First-principles data

bare TiN(100), reaction MoCl5 → MoCl4* + Cl* at a full inhibitor layer of CF3C2H4SH (bound by CF3C2H4SH → C3H4SF3* + ½ H2; 5.6 per nm²), 1.78 nm² cell by r2SCAN+rVV10 (remark: not checked against measurements; the top may be a constrained point on the way into the layer) -> E$_{TS}$ relative to the separated reactants 4.27 eV, E$_{TS}$(inhibited) − E$_{TS}$(uninhibited), each at its best site 9.90 eV
wurtzite CoO(0001) with 5.7 bridging OH per nm² (a model of native cobalt oxide), reaction O-H* + Ru(EtCp)2 → O-Ru(EtCp)* + EtCpH (Ru(EtCp)2 = bis(ethylcyclopentadienyl)ruthenium) at a full inhibitor layer of (dimethylamino)trimethylsilane (bound by SiMe3(NMe2) + H* → SiC3H9* + C2H7N; 2.8 per nm²), less one molecule per cell,, cell footprint 1.40 nm² by r2SCAN+rVV10 (remark: not checked against measurements) -> E$_{TS}$ relative to the separated reactants 1.72 eV, activation barrier relative to the adsorbed state 2.75 eV, E$_{TS}$(inhibited) − E$_{TS}$(uninhibited), each at its best site 0.89 eV, energy of the adsorbed products relative to the separated reactants 0.92 eV, E(separated products) − E(separated reactants) 1.32 eV
amorphous HfO2 with 6.7 OH per nm², reaction [C6H5FN]* + HfCl4 → Cl* + [C6H5FN]HfCl3 at a full inhibitor layer of FC6H4NH2 (bound by FC6H4NH2 + OH* → C6H5NF* + H2O; 3.3 per nm²), less one molecule per cell,, 1.19 nm² cell by r2SCAN+rVV10 (remark: not checked against measurements; from a constrained structure, not a true saddle; one patch of a glass that a learned potential made) -> E$_{TS}$ relative to the separated reactants -1.22 eV, activation barrier relative to the adsorbed state 1.55 eV
amorphous Al$_{2}$O$_{3}$ with a surface F density of 7.2 nm⁻², reaction HfCl4 → HfCl3* + Cl* at a full inhibitor layer of (dimethylamino)trimethylsilane (bound by SiMe3(NMe2) → SiMe3(NMe2)*; 0.9 per nm²), cell footprint 1.11 nm² by rev-vdW-DF2//r2SCAN+rVV10 (remark: not checked against measurements; from a constrained structure, not a true saddle; one patch of a glass that a learned potential made; the slab has a lower form) -> E$_{TS}$ relative to the separated reactants -0.50 eV, activation barrier relative to the adsorbed state 0.64 eV, E$_{TS}$(inhibited) − E$_{TS}$(uninhibited), each at its best site 0.45 eV
bare W(110), reaction MoF6 → MoF5* + F* at a full inhibitor layer of butanethiol (bound by BuSH → C4H9S* + ½ H2; 6.1 per nm²), 1.48 nm² cell by optB88-vdW//r2SCAN+rVV10 (remark: not checked against measurements; from a constrained structure, not a true saddle; other bonds change too; the inhibitors move aside, over an unknown barrier; the top may be a constrained point on the way into the layer) -> E$_{TS}$ relative to the separated reactants 0.59 eV, E$_{TS}$(inhibited) − E$_{TS}$(uninhibited), each at its best site 3.30 eV
clean ruthenium (0001) surface, reaction C8H17S* + H2 → OctSH + H* at a full inhibitor layer of 1-octanethiol (bound by OctSH → C8H17S* + ½ H2; 5.7 per nm²), cell footprint 1.57 nm² by optB88-vdW//r2SCAN+rVV10 (remark: r2SCAN+rVV10 missed its lab check on layers' densities and losses; a lower path may exist) -> E$_{TS}$ relative to the separated reactants 0.84 eV, largest E$_{a}$ from a path minimum 1.31 eV
bare Mo(110), reaction Mo(CO)6 → Mo(CO)5* + CO* at a full inhibitor layer of butyltrihydroxysilane (bound by Si(nBu)(OH)3 → SiC4H11O3* + ½ H2; 5.2 per nm²), 1.54 nm² cell by rev-vdW-DF2//r2SCAN+rVV10 (remark: not checked against measurements; an inhibitor lifts off the surface, over an unknown barrier; from a constrained structure, not a true saddle; includes a rearrangement of the surface; other bonds change too; the inhibitors move aside, over an unknown barrier; the reference layer relaxed to a lower form) -> E$_{TS}$ relative to the separated reactants 6.54 eV, activation barrier relative to the adsorbed state 6.87 eV, E$_{TS}$(inhibited) − E$_{TS}$(uninhibited), each at its best site 11.16 eV
bare cubic TaN(100), distorted, reaction [C5H4N]* + MoCl5 → Cl* + [C5H4N]MoCl4* at a full inhibitor layer of pyridine (bound by pyridine → C5H4N* + ½ H2; 5.2 per nm²), 1.54 nm² cell by rev-vdW-DF2//r2SCAN+rVV10 (remark: not checked against measurements; a structure isn't fully relaxed; from a constrained structure, not a true saddle; the ideal slab's distortion is peculiar to this cell; the reference layer relaxed to a lower form) -> E$_{TS}$ relative to the separated reactants 3.26 eV
clean copper (111) surface, reaction CoCp(CO)2 → Co(C5H5)(CO)* + CO* (CoCp(CO)2 = dicarbonyl(cyclopentadienyl)cobalt) at a full inhibitor layer of acetylacetone (enol) (bound by Hacac → C5H7O2* + ½ H2; 2.7 per nm²), cell footprint 1.48 nm² by optB88-vdW//r2SCAN+rVV10 (remark: not checked against measurements; a higher saddle may lie on the way; the inhibitors move aside, over an unknown barrier) -> E$_{TS}$ relative to the separated reactants -0.16 eV, activation barrier relative to the adsorbed state 0.34 eV, E$_{TS}$(inhibited) − E$_{TS}$(uninhibited), each at its best site 0.48 eV
amorphous SiO2 with 4.1 OH per nm², reaction [C6H5O]* + MoO2Cl2 → Cl* + [C6H5O]MoO2Cl at a full inhibitor layer of phenol (bound by phenol + OH* → C6H5O* + H2O; 4.1 per nm²), 1.45 nm² cell by rev-vdW-DF2//r2SCAN+rVV10 (remark: not checked against measurements; one patch of a glass that a learned potential made; the slab has a lower form) -> E$_{TS}$ relative to the separated reactants 1.74 eV, activation barrier relative to the adsorbed state 2.13 eV, energy of the adsorbed products relative to the separated reactants 0.52 eV, E(separated products) − E(separated reactants) 1.13 eV
hydroxylated hexagonal La2O3(0001), with 10.0 OH per nm², reaction O-H* + MoCl5 → O-MoCl4* + HCl at a full inhibitor layer of aniline (bound by aniline + OH* → C6H6N* + H2O; 3.3 per nm²), less one molecule per cell,, 1.20 nm² cell by HSE06-D3(BJ)//r2SCAN+rVV10 (remark: not checked against measurements; from a constrained structure, not a true saddle; the slab has a lower form; the surface has many forms, and lower ones may exist; the true top may be higher) -> E$_{TS}$ relative to the separated reactants -2.20 eV, E$_{TS}$(inhibited) − E$_{TS}$(uninhibited), each at its best site 2.02 eV
disordered RuO2 layer on Ru(0001), with 3.8 OH per nm² (a model of ruthenium's native oxide), reaction O-H* + Mo(NMe2)4 → O-Mo(NMe2)3* + HNMe2 (Mo(NMe2)4 = tetrakis(dimethylamido)molybdenum), 1.57 nm² cell by RPBE//r2SCAN+rVV10 (remark: r2SCAN+rVV10 missed its lab check on barriers; a lower path may exist; its electronic state is in doubt; one patch of a glass that a learned potential made) -> E$_{TS}$ relative to the separated reactants -0.52 eV
amorphous Si$_{3}$N$_{4}$ with 4.3×10¹⁴ cm⁻² NH$_{2}$ and 4.3×10¹⁴ cm⁻² NH, reaction N-H* + Ru(tmm)(CO)3 → N-Ru(CO)3(tmm·H)* (Ru(tmm)(CO)3 = tricarbonyl(trimethylenemethane)ruthenium) at a full inhibitor layer of pinacolborane (bound by HBpin + H* → BC6H12O2* + H2; 1.7 per nm²), cell footprint 1.16 nm² by rev-vdW-DF2//r2SCAN+rVV10 (remark: not checked against measurements; its edge-sharing tetrahedra may be unusually reactive; one patch of a glass that a learned potential made; the slab has a lower form) -> E$_{TS}$ relative to the separated reactants 0.94 eV, activation barrier relative to the adsorbed state 1.41 eV, E$_{TS}$(inhibited) − E$_{TS}$(uninhibited), each at its best site 0.55 eV, energy of the adsorbed products relative to the separated reactants 0.48 eV
4H-SiC(0001), with one H on each top Si atom, reaction Si-H* + Ru(PhEt)(Et-chd) → Si-Ru(PhEt)(Et-chd·H)* (Ru(PhEt)(Et-chd) = (1-ethyl-1,4-cyclohexadiene)(ethylbenzene)ruthenium), 0.98 nm² cell by r2SCAN+rVV10 (remark: this method missed its lab check on barriers; a lower path may exist; its electronic state is in doubt; on the hexagonally stacked one of this polytype's two terraces; the path was followed in a higher electronic state; the saddle may be that of another motion) -> E$_{TS}$ relative to the separated reactants 2.32 eV
amorphous WO3 with 4.1 OH per nm² (a model of tungsten's native oxide), reaction O-H* + MoO2Cl2 → O-MoO2Cl* + HCl at a full inhibitor layer of butylphosphonic acid (bound by BuPO3H2 + OH* → PC4H10O3* + H2O; 1.4 per nm²), 1.46 nm² cell by r2SCAN+rVV10 (remark: not checked against measurements; an unconfirmed saddle; one patch of a glass that a learned potential made) -> E$_{TS}$ relative to the separated reactants -0.36 eV, activation barrier relative to the adsorbed state 0.47 eV, E$_{TS}$(inhibited) − E$_{TS}$(uninhibited), each at its best site -0.06 eV
hydroxylated m-ZrO$_{2}$($\bar{1}$11), bridging OH coverage 4.5 nm⁻², reaction [C2H3O2]* + HfCl4 → Cl* + [C2H3O2]HfCl3* at a full inhibitor layer of acetic acid (bound by AcOH + OH* → C2H3O2* + H2O; 4.5 per nm²), less one molecule per cell,, cell footprint 1.33 nm² by HSE06-D3(BJ)//r2SCAN+rVV10 (remark: not checked against measurements; a higher saddle may lie on the way; an unconfirmed saddle) -> E$_{TS}$ relative to the separated reactants -2.30 eV, activation barrier relative to the adsorbed state 0.22 eV